DFT results

formula; symmetry; case; measured; theory; bulk modulus [GPa]
Ga2PAs; P3m1; -; -; GFN1-xTB (tight binding); 63
HfSiC2; P3m1; -; -; r²SCAN; 174
TaWPt2Te8; P2/m; -; -; PET-MAD-S 1.6 (machine-learned potential); 39
SiSn; F-43m; -; -; PBEsol; 62
hexagonal ZnSe; P63mc; on the lattice of ZnS; unstrained ZnSe (zincblende, F-43m): bulk modulus 62 GPa (ultrasonic); PET-OMAD-S (machine-learned potential); 122
tetragonal RbCdSb; P4/nmm; -; -; PET-OMAD-S (machine-learned potential); 20
tetragonal ordered In0.5Ga0.5Se; P4/mmm; -; -; r²SCAN; 62
WZ InAs; -; -; InAs (zincblende, F-43m): bulk modulus 60 GPa; PBEsol; 56